Simulation summary

CsNa2TaO4 in I-42m, No. 121 was studied in r2SCAN, where its conduction-band effective mass parallel to the ab plane equals 0.54 m₀ and its electron mass parallel to the c-axis equals 0.59 m₀.